Computed values

With MACE-MPA-0 (machine-learned potential), we obtain for trigonal C2MoW(10-10) (P-3m1, trigonal) (10.1 Å thick film) a surface energy of 2.79 J/m2. With LDA, we obtain for the (10-10) surface of C14 HfAl2 (P63/mmc) (13.5 Å film) (remark: doubtful: it includes the strain energy of another functional's geometry) a surface energy of 1.93 J/m2. With PBE+D3(BJ), we obtain for the (11-20) surface of K2ClBr (R-3m) (6.8 Å film) (remark: doubtful: it includes the strain energy of another functional's geometry) a surface energy of 0.35 J/m2. With LDA, we obtain for the (11-20) surface of ScAlN2 (R-3m) (9.2 Å film) (remark: doubtful: it includes the strain energy of another functional's geometry) a surface energy of 2.97 J/m2. With PET-OMAD-S (machine-learned potential), we obtain for orthorhombic AsInPt2(100) (Pmn21, orthorhombic) (7.4 Å thick film) a surface energy of 1.17 J/m2. With PBEsol, we obtain for hexagonal Au2Ba(11-20) (P6/mmm, hexagonal) (12.0 Å thick film) a surface energy of 0.73 J/m2. Calculations on cubic AgCuNiSn(110) (F-43m, cubic) (8.9 Å thick film) with r²SCAN yield a surface energy of 0.86 J/m2. With PBEsol, we obtain for the (111) surface of fluorite-type CoSi2 (Fm-3m) (12.3 Å film) a surface energy of 1.74 J/m2. Calculations on rhombohedral CHfNTi(11-20) (R3m, rhombohedral) (9.4 Å thick film) with PBEsol yield a surface energy of 3.42 J/m2. With PBE+D3, we obtain for the (11-20) surface of GeSi3C3Sn (P3m1) (8.4 Å film) (remark: doubtful: it includes the strain energy of another functional's geometry) a surface energy of 1.11 J/m2. Calculations on monoclinic GeN4Si2(010) (P21/m, monoclinic) (7.5 Å thick film) with PBE+D3 (remark: doubtful: it includes the strain energy of another functional's geometry) yield a surface energy of 2.61 J/m2. Calculations on the (100) surface of Ag2CuSn (Pmmn) (7.1 Å film) with PBE yield a surface energy of 0.64 J/m2.